Crystal	Space group	Theory	Enthalpy of formation [eV/atom]
AlZnIrTi	F-43m	RPA@r2SCAN	-0.68